{"compound": "Cs3Np2Br9", "space_group": "R-3c", "method": "r2SCAN+U", "magnitude of the Np spin magnetic moment with spin-orbit coupling [μB]": 3.60}